Simulation summary

When the gas-phase dissociative electron attachment e⁻ + CF3CHFCHF2 → CHF2CFCF3⁻ + H (parent molecule: 1,1,1,2,3,3-hexafluoropropane) is calculated with B2GP-PLYP-D3(BJ)//ωB97X-D3(BJ) (remark: not checked against measurements), the thermochemical threshold energy at 0 K is 1.95 eV.
We ran PBEsol on HSE06 geometries on interstitial H (charge -1; 7.5 Å into the Si0.75Ge0.25 from the Si0.75Ge0.25/SiO2 interface at the channel's lower face; nearest its centre are H at 0.0 Å, Si at 1.6 Å and Ge at 2.4 Å) in a stack of HfO2/SiO2 on Si0.75Ge0.25(001) strained to Si (remark: atoms' shifts narrowly missed their lab check; one small model of the interface; the alloy is an ordered stand-in) and found that its initial-state Si 2p binding-energy shift caused by the defect (mean over 2 atoms 2.9 Å from the defect's centre) is -0.20 eV, its initial-state Ge 2p binding-energy shift caused by the defect (one atom 2.9 Å from the defect's centre) is -0.20 eV, its initial-state Ge 2p binding-energy shift caused by the defect (one atom 4.2 Å from the defect's centre) is -0.55 eV, its initial-state Si 2p binding-energy shift caused by the defect (one atom 4.3 Å from the defect's centre) is -0.17 eV, its initial-state Si 2p binding-energy shift caused by the defect (mean over 2 atoms 4.4 Å from the defect's centre) is -0.20 eV and its initial-state Si 2p binding-energy shift caused by the defect (one atom 4.5 Å from the defect's centre, the lower in value of 2 sorts there) is -0.21 eV.
We ran transition-state theory on rev-vdW-DF2//r²SCAN+rVV10 on tetrakis(ethylmethylamido)hafnium adsorbed on a full inhibitor layer of butylphosphonic acid (bound by BuPO3H2 → PC4H10O3* + ½ H2; 5.7 per nm²), less one molecule per cell, on clean (0001) facet of Ru (in-plane cell area 1.57 nm², pressure of the gas 10 Pa) (remark: not checked against measurements; the reference layer relaxed to a lower form; with estimated vibrations) and found that its log10 of the equilibrium fractional coverage by the intact molecule, ignoring reactions (250 °C) is -11.6.
We ran transition-state theory on optB88-vdW//r²SCAN+rVV10 on the reaction MoF6 → MoF5* + F* at a full inhibitor layer of acetylacetone (enol) (bound by Hacac → C5H7O2* + ½ H2; 2.7 per nm²) on clean (110) facet of W (in-plane cell area 1.48 nm², pressure of the gas 10 Pa) (remark: not checked against measurements; each molecule is taken to wait as the bound ion; from a constrained structure, not a true saddle; the adsorbed precursor is ionized, so this holds only at about one per cell; the inhibitors move aside, over an unknown barrier; the product can fall back, so it assumes a further step that takes 1 s; the rate leaves out the wait in a deeper state, so may be far too fast; the top may be a constrained point on the way into the layer; with estimated vibrations) and found that its log10 of the net rate per site in s⁻¹, ignoring competing reactions (250 °C) is 3.8, its log10 of the net rate per site in s⁻¹, ignoring competing reactions (400 °C) is 1.2 and its log10 of the net rate per site in s⁻¹, ignoring competing reactions (550 °C) is -1.3.
We ran r²SCAN ΔSCF on HSE06 geometries on a Ga atom (bonded to 4 O at 1.88 to 2.15 Å and 1 N at 2.04 Å; bonded to the added N; 1.1 Å into the amorphous InGaZnO4 from the interface) at an O vacancy with added N (charge +1; 0.1 Å into the amorphous InGaZnO4 from the interface) in a stack of a-Al2O3-coated a-InGaZnO4 (remark: atoms' shifts narrowly missed their lab check; one small model of the interface; includes a wider rearrangement of the stack) and found that its core-level Ga 2p binding-energy shift (relative to the same atom without the defect) is 0.18 eV.
When an O atom (bonded to 2 Ga and 1 Zn; to 2 Ga and 2 Zn without the defect; 3.55 Å from the defect) at an O vacancy (charge 0; the missing O was bonded to 1 In, 1 Ga and 1 Zn; nearest metals Zn at 1.3 Å, Ga at 2.0 Å, In at 2.4 Å, Ga at 3.2 Å and Ga at 3.5 Å) in melt-quenched amorphous InGaZnO4 (quench rate 270 K/ps) is calculated with HSE06 on r²SCAN geometries (remark: such values missed their lab check; a learned potential made the glass; the sign means little, as η is near 1), the quadrupole coupling C_Q of ¹⁷O is -3.30 MHz.
When Si–O bond cleavage in Si(OSiH3)F2-OSiH3 (SiO2 cluster model) by OH⁻ and N(CH3)4⁺ in aqueous solution (3 extra explicit H2O, [preassociated etchant] = 1 M, associative mechanism) is calculated with ωB97M-V/SMD//B3LYP-D4 (remark: this method missed its lab check), the Gibbs energy of the reactant complex relative to the separated reactants (25 °C) is 23.2 kJ/mol, the Gibbs energy of the first transition state relative to the separated reactants (Si-O forms and H transfer, 25 °C) is 34.9 kJ/mol, the Gibbs energy of the intermediate relative to the separated reactants (adduct, 25 °C) is -61.8 kJ/mol, the Gibbs energy of the second transition state relative to the separated reactants (Si-O breaks, 25 °C) is 3.8 kJ/mol and the Gibbs energy of the product complex relative to the separated reactants (25 °C) is -52.2 kJ/mol.
When AlN (aluminum nitride) (space group P63mc) (hexagonal wurtzite, compressive loading parallel to [10-10], cell otherwise free to deform) is calculated with DFT-r2SCAN, the volume change (at 0.8% compressive strain) is -0.4 %, the volume change (at 2% compressive strain) is -1.0 %, the volume change (at 4% compressive strain) is -2.0 %, the volume change (at 6% compressive strain) is -3.1 %, the volume change (at 8% compressive strain) is -4.0 % and the volume change (at 10% compressive strain) is -4.9 %.
We ran RPBE//rev-vdW-DF2 on the reaction SiClI3* → SiClI2* + I* on Si-terminated NiSi2(111) and found that its energy of the transition state relative to the gas-phase reactant is 0.72 eV.
We ran PBEsol on r²SCAN geometries on W solute in V2N (vanadium nitride) (space group P-31m) (rich limits from the elemental reference phases or the onset of spontaneous vacancy formation, neglecting secondary compound phases) (remark: not checked against measurements; this route is in doubt) and found that its equilibrium activation energy of diffusion as an interstitial, from its most stable site (V-rich) is 7.06 eV and its equilibrium activation energy of diffusion as an interstitial, from its most stable site (N-rich) is 8.74 eV.
When a Zn atom (neighbours O at 1.97, 1.99, 2.00 and 2.25 Å; H at 1.75 Å; nearest metal Zn at 2.89 Å; 1.75 Å from the defect) at interstitial H (charge 0; as H on metal; nearest metals Zn at 1.7 Å, Zn at 1.9 Å, In at 2.7 Å, Ga at 3.1 Å and In at 3.3 Å) in a-In–Ga–Zn–O with cation ratio In:Ga:Zn = 3:1:2 is calculated with LAK on r²SCAN geometries (remark: a learned potential made the glass; the structure isn't a minimum in HSE06; this form is never the stable one in HSE06), the net s spin on the atom (in its PAW sphere) is -0.004 electrons, the net p spin on the atom (in its PAW sphere) is 0.006 electrons and the net d spin on the atom (in its PAW sphere) is 0.056 electrons.
When InGaZnO4 (R3m) containing 1.4×10²¹ cm⁻³ of W_Zn defects (11.1% of Zn sites) (periodically doped crystal, Ga and Zn segregated by layer, neutral dopants in a C_s configuration, cell held at the pristine r2SCAN size and shape, no spin-orbit interaction) is calculated with LAK on r²SCAN geometries (remark: the same calculation in HSE06 missed its lab check), the optical effective mass along c (undoped host with as many electrons in rigid bands) is 0.957 m_e and the optical effective mass perpendicular to c (undoped host with as many electrons in rigid bands) is 0.535 m_e.